DFT results

[PBEsol ΔSCF on r2SCAN+rVV10 geometries] α-quartz SiO2(10-10) with 7.6 vicinal silanols per nm², surface O atom (bonded to Si; accepting an H bond from N, accepting an H bond from O; 0.4 Å below the adsorbate-free surface's top heavy atom) beside reacted HNMe2 (turned into C2H8N (with H from the slab, with no bond to the surface)), coverage 0.76 per nm² (remark: its lab check passed, but had no case like this; other products may be lower): E_B(O 1s) (adsorbate-free surface E_vac = 0, calibrated to one experimental line) = 536.33 eV, ΔBE(O 1s) vs. the substrate peak = -1.75 eV
[PBEsol ΔSCF on r2SCAN+rVV10 geometries] amorphous HfO2 with 6.7 OH per nm², surface O atom (bonded to H and Hf, and to Ta of the adsorbate; donating an H bond to O; level with the adsorbate-free surface's top heavy atom) beside the adsorbed product of the step O-H* + Ta(NMe2)5 → O-Ta(NMe2)4* + HNMe2, coverage 0.84 per nm² (remark: its lab check passed, but had no case like this; one small patch, and a learned potential made the glass; the product may have lower forms): E_B(O 1s) (adsorbate-free surface E_vac = 0, calibrated to one experimental line) = 535.63 eV, ΔBE(O 1s) vs. the substrate peak = 1.12 eV
[PBEsol ΔSCF on r2SCAN+rVV10 geometries] hydroxylated h-La2O3(0001) with 10.0 OH nm⁻², surface O atom (bonded to 2 H and 2 La; donating an H bond to F, donating an H bond to O; 0.2 Å above the adsorbate-free surface's top heavy atom) beside intact adsorbed MoF6, surface coverage 0.83 nm⁻² (remark: its lab check passed, but had no case like this; one of several forms of this termination; the surface is metastable, as it has a lower form; a bond of the surface opens; a little less sure, as it converged slowly): E_B(O 1s) (adsorbate-free surface E_vac = 0, calibrated to one experimental line) = 536.32 eV
[PBEsol ΔSCF on r2SCAN+rVV10 geometries] hydroxylated monoclinic ZrO2(-111), with 4.5 bridging OH per nm², surface O atom (bonded to 3 Zr, and to Hf of the adsorbate; 1.1 Å below the adsorbate-free surface's top heavy atom; one of 2 alike) beside the adsorbed product of the step O-H* + O-Hf(NMe2)3* → (O)2Hf(NMe2)2* + HNMe2 (earlier: Hf(NMe2)4 binds at O-H and loses NMe2 as HNMe2), coverage 0.75 per nm² (remark: its lab check passed, but had no case like this; the product may have lower forms): E_B(O 1s) (adsorbate-free surface E_vac = 0, calibrated to one experimental line) = 534.45 eV, ΔBE(O 1s) vs. the substrate peak = -0.38 eV